When O4 Pt1 Sn1 in P2/m, monoclinic (temperature: 300) is calculated with Boltzmann equation in r2SCAN, the isotropic average of the lattice thermal conductivity tensor at 300 K (Boltzmann transport, r2SCAN meta-GGA) is 35.66 W m⁻¹ K⁻¹, the r2SCAN phonon thermal conductivity κ$_{ph}$ in the direction of poorest heat conduction at 300 K is 3.51 W m⁻¹ K⁻¹, the ratio of the largest to the smallest principal lattice thermal conductivity at 300 K calculated with r2SCAN is 21.7, the average frequency-normalised phonon broadening at 300 K at the r2SCAN level is 0.5 % and the fractional contribution of intermode tunnelling to κ$_{ph}$ at T = 300 K from the phonon Boltzmann equation in r2SCAN is 1.00 %. We ran Boltzmann equation in r2SCAN on dysprosium borate (DyBO$_{3}$) in R$\bar{3}$c, rhombohedral (temperature: 300) and found that its isotropic average of the lattice thermal conductivity tensor at 300 K (Boltzmann transport, r2SCAN meta-GGA) is 4.44 W m⁻¹ K⁻¹, its r2SCAN phonon thermal conductivity κ$_{ph}$ in the direction of poorest heat conduction at 300 K is 4.40 W m⁻¹ K⁻¹, its highest-to-lowest directional ratio of lattice thermal conductivity κ$_{l}$ at 300 K obtained by solving the BTE with r2SCAN force constants is 1.04, its average frequency-normalised phonon linewidth at 300 K (Boltzmann transport, r2SCAN) is 2.60 % and its fractional contribution of intermode tunnelling to κ$_{ph}$ at T = 300 K from the phonon Boltzmann equation in r2SCAN is 7.00 %. When Ba3 Bi1 N1 in R$\bar{3}$m, rhombohedral (temperature: 300) is calculated with Boltzmann equation in r2SCAN+rVV10, the isotropic average of the lattice thermal conductivity tensor at 300 K (Boltzmann transport, r2SCAN meta-GGA) is 0.57 W m⁻¹ K⁻¹, the lattice thermal conductivity along the least conductive direction at 300 K (BTE, r2SCAN) is 0.44 W m⁻¹ K⁻¹, the highest-to-lowest directional ratio of lattice thermal conductivity κ$_{l}$ at 300 K obtained by solving the BTE with r2SCAN force constants is 1.95, the average frequency-normalised phonon linewidth at 300 K (Boltzmann transport, r2SCAN) is 7.29 % and the fractional contribution of intermode tunnelling to κ$_{ph}$ at T = 300 K from the phonon Boltzmann equation in r2SCAN is 45.46 %. When Ag3 Ta1 Te4 in P$\bar{4}$3m, cubic (temperature: 300) is calculated with Boltzmann equation in r2SCAN+rVV10, the isotropic average of the lattice thermal conductivity tensor at 300 K (Boltzmann transport, r2SCAN meta-GGA) is 2.18 W m⁻¹ K⁻¹, the lattice thermal conductivity along the least conductive direction at 300 K (BTE, r2SCAN) is 2.18 W m⁻¹ K⁻¹, the highest-to-lowest directional ratio of lattice thermal conductivity κ$_{l}$ at 300 K obtained by solving the BTE with r2SCAN force constants is 1.00, the average frequency-normalised phonon linewidth at 300 K (Boltzmann transport, r2SCAN) is 2.15 % and the fractional contribution of intermode tunnelling to κ$_{ph}$ at T = 300 K from the phonon Boltzmann equation in r2SCAN is 2.35 %. When MgCd3Sb8 in C222 (temperature: 300) is calculated with Boltzmann equation in r2SCAN+rVV10, the isotropic average of the lattice thermal conductivity tensor at 300 K (Boltzmann transport, r2SCAN meta-GGA) is 1.44 W m⁻¹ K⁻¹, the lattice thermal conductivity along the least conductive direction at 300 K (BTE, r2SCAN) is 1.12 W m⁻¹ K⁻¹, the highest-to-lowest directional ratio of lattice thermal conductivity κ$_{l}$ at 300 K obtained by solving the BTE with r2SCAN force constants is 1.67, the average frequency-normalised phonon linewidth at 300 K (Boltzmann transport, r2SCAN) is 2.38 % and the fractional contribution of intermode tunnelling to κ$_{ph}$ at T = 300 K from the phonon Boltzmann equation in r2SCAN is 6.74 %. When Be1 Li2 S4 Si1 in I$\bar{4}$, tetragonal (temperature: 300) is calculated with Boltzmann equation in r2SCAN, the isotropic average of the lattice thermal conductivity tensor at 300 K (Boltzmann transport, r2SCAN meta-GGA) is 15.79 W m⁻¹ K⁻¹, the r2SCAN phonon thermal conductivity κ$_{ph}$ in the direction of poorest heat conduction at 300 K is 15.0 W m⁻¹ K⁻¹, the highest-to-lowest directional ratio of lattice thermal conductivity κ$_{l}$ at 300 K obtained by solving the BTE with r2SCAN force constants is 1.16, the average frequency-normalised phonon linewidth at 300 K (Boltzmann transport, r2SCAN) is 0.91 % and the fractional contribution of intermode tunnelling to κ$_{ph}$ at T = 300 K from the phonon Boltzmann equation in r2SCAN is 0.77 %. When Cd1 Cu4 O8 Zn1 in I$\bar{4}$, tetragonal (temperature: 300) is calculated with Boltzmann equation in r2SCAN, the isotropic average of the lattice thermal conductivity tensor at 300 K (Boltzmann transport, r2SCAN meta-GGA) is 2.93 W m⁻¹ K⁻¹, the lattice thermal conductivity along the least conductive direction at 300 K (BTE, r2SCAN) is 2.63 W m⁻¹ K⁻¹, the highest-to-lowest directional ratio of lattice thermal conductivity κ$_{l}$ at 300 K obtained by solving the BTE with r2SCAN force constants is 1.34, the average frequency-normalised phonon linewidth at 300 K (Boltzmann transport, r2SCAN) is 3.36 % and the fractional contribution of intermode tunnelling to κ$_{ph}$ at T = 300 K from the phonon Boltzmann equation in r2SCAN is 15.79 %. When O3 Rh1 Sc1 in R3c, rhombohedral (temperature: 300, grain: 20) is calculated with Boltzmann equation in r2SCAN, the isotropic average of the lattice thermal conductivity tensor at 300 K (Boltzmann transport, r2SCAN meta-GGA) is 25.15 W m⁻¹ K⁻¹, the lattice thermal conductivity along the least conductive direction at 300 K (BTE, r2SCAN) is 22.92 W m⁻¹ K⁻¹, the highest-to-lowest directional ratio of lattice thermal conductivity κ$_{l}$ at 300 K obtained by solving the BTE with r2SCAN force constants is 1.29, the average frequency-normalised phonon linewidth at 300 K (Boltzmann transport, r2SCAN) is 0.86 %, the fractional contribution of intermode tunnelling to κ$_{ph}$ at T = 300 K from the phonon Boltzmann equation in r2SCAN is 1.05 % and the isotropically averaged lattice contribution to the thermal conductivity for a crystallite size of 20 nm at 300 K (DFT, r2SCAN) is 7.7 W m⁻¹ K⁻¹. When Cu2 Si1 Te4 Zn1 in I$\bar{4}$, tetragonal (temperature: 300) is calculated with Boltzmann equation in r2SCAN, the isotropic average of the lattice thermal conductivity tensor at 300 K (Boltzmann transport, r2SCAN meta-GGA) is 7.84 W m⁻¹ K⁻¹, the lattice thermal conductivity along the least conductive direction at 300 K (BTE, r2SCAN) is 7.83 W m⁻¹ K⁻¹, the highest-to-lowest directional ratio of lattice thermal conductivity κ$_{l}$ at 300 K obtained by solving the BTE with r2SCAN force constants is 1.00, the average frequency-normalised phonon linewidth at 300 K (Boltzmann transport, r2SCAN) is 1.15 % and the fractional contribution of intermode tunnelling to κ$_{ph}$ at T = 300 K from the phonon Boltzmann equation in r2SCAN is 1.02 %. When Cs4Zn7Ga3Sb13 in R3c (temperature: 300) is calculated with Boltzmann equation in r2SCAN, the isotropic average of the lattice thermal conductivity tensor at 300 K (Boltzmann transport, r2SCAN meta-GGA) is 1.25 W m⁻¹ K⁻¹, the lattice thermal conductivity along the least conductive direction at 300 K (BTE, r2SCAN) is 1.25 W m⁻¹ K⁻¹, the highest-to-lowest directional ratio of lattice thermal conductivity κ$_{l}$ at 300 K obtained by solving the BTE with r2SCAN force constants is 1.00, the average frequency-normalised phonon broadening at 300 K at the r2SCAN level is 1.3 % and the relative coherence contribution to the lattice thermal conductivity at 300 K (r2SCAN) is 11 %. When O6 Sn2 Zr1 in Pbcn, orthorhombic (temperature: 300) is calculated with Boltzmann equation in r2SCAN, the isotropic average of the lattice thermal conductivity tensor at 300 K (Boltzmann transport, r2SCAN meta-GGA) is 12.17 W m⁻¹ K⁻¹, the lattice thermal conductivity along the least conductive direction at 300 K (BTE, r2SCAN) is 11.04 W m⁻¹ K⁻¹, the highest-to-lowest directional ratio of lattice thermal conductivity κ$_{l}$ at 300 K obtained by solving the BTE with r2SCAN force constants is 1.24, the average frequency-normalised phonon linewidth at 300 K (Boltzmann transport, r2SCAN) is 1.10 % and the fractional contribution of intermode tunnelling to κ$_{ph}$ at T = 300 K from the phonon Boltzmann equation in r2SCAN is 5.00 %. We ran Boltzmann equation in r2SCAN on HfB2O5 in P21/c (temperature: 300) and found that its isotropic average of the lattice thermal conductivity tensor at 300 K (Boltzmann transport, r2SCAN meta-GGA) is 13.16 W m⁻¹ K⁻¹, its lattice thermal conductivity along the least conductive direction at 300 K (BTE, r2SCAN) is 11.83 W m⁻¹ K⁻¹, its highest-to-lowest directional ratio of lattice thermal conductivity κ$_{l}$ at 300 K obtained by solving the BTE with r2SCAN force constants is 1.33, its average frequency-normalised phonon linewidth at 300 K (Boltzmann transport, r2SCAN) is 0.87 % and its fractional contribution of intermode tunnelling to κ$_{ph}$ at T = 300 K from the phonon Boltzmann equation in r2SCAN is 3.53 %. When C2 Cd1 N4 Zn1 in I2$_{1}$2$_{1}$2$_{1}$, orthorhombic (temperature: 300) is calculated with Boltzmann equation in r2SCAN+rVV10, the isotropic average of the lattice thermal conductivity tensor at 300 K (Boltzmann transport, r2SCAN meta-GGA) is 1.95 W m⁻¹ K⁻¹, the lattice thermal conductivity along the least conductive direction at 300 K (dispersion-corrected r2SCAN) is 1.40 W m⁻¹ K⁻¹, the ratio of the largest to the smallest principal lattice thermal conductivity at 300 K in r2SCAN with van der Waals interactions is 2.1, the mean phonon Γ/ω (r2SCAN+vdW, 300 K) is 5.4 % and the fractional contribution of intermode tunnelling to κ$_{ph}$ at T = 300 K from the phonon Boltzmann equation in r2SCAN is 33.62 %. We ran Boltzmann equation in r2SCAN on ZnAl2GeN4 in Pmn21 (temperature: 300) and found that its isotropic average of the lattice thermal conductivity tensor at 300 K (Boltzmann transport, r2SCAN meta-GGA) is 72.84 W m⁻¹ K⁻¹, its r2SCAN phonon thermal conductivity κ$_{ph}$ in the direction of poorest heat conduction at 300 K is 63.6 W m⁻¹ K⁻¹, its highest-to-lowest directional ratio of lattice thermal conductivity κ$_{l}$ at 300 K obtained by solving the BTE with r2SCAN force constants is 1.22, its average frequency-normalised phonon linewidth at 300 K (Boltzmann transport, r2SCAN) is 0.43 % and its fractional contribution of intermode tunnelling to κ$_{ph}$ at T = 300 K from the phonon Boltzmann equation in r2SCAN is 0.21 %. We ran Boltzmann equation in r2SCAN on beta′-molybdenum trioxide (temperature: 300) and found that its isotropic average of the lattice thermal conductivity tensor at 300 K (Boltzmann transport, r2SCAN meta-GGA) is 4.64 W m⁻¹ K⁻¹, its lattice thermal conductivity along the least conductive direction at 300 K (BTE, r2SCAN) is 3.04 W m⁻¹ K⁻¹, its highest-to-lowest directional ratio of lattice thermal conductivity κ$_{l}$ at 300 K obtained by solving the BTE with r2SCAN force constants is 2.44, its average frequency-normalised phonon linewidth at 300 K (Boltzmann transport, r2SCAN) is 2.38 % and its fractional contribution of intermode tunnelling to κ$_{ph}$ at T = 300 K from the phonon Boltzmann equation in r2SCAN is 17.34 %. We ran Boltzmann equation in r2SCAN on O2 Si7 Y2 in R$\bar{3}$m, rhombohedral (temperature: 300) and found that its isotropic average of the lattice thermal conductivity tensor at 300 K (Boltzmann transport, r2SCAN meta-GGA) is 15.12 W m⁻¹ K⁻¹, its r2SCAN phonon thermal conductivity κ$_{ph}$ in the direction of poorest heat conduction at 300 K is 4.87 W m⁻¹ K⁻¹, its ratio of the largest to the smallest principal lattice thermal conductivity at 300 K calculated with r2SCAN is 4.2, its average frequency-normalised phonon broadening at 300 K at the r2SCAN level is 0.9 % and its fractional contribution of intermode tunnelling to κ$_{ph}$ at T = 300 K from the phonon Boltzmann equation in r2SCAN is 2.31 %.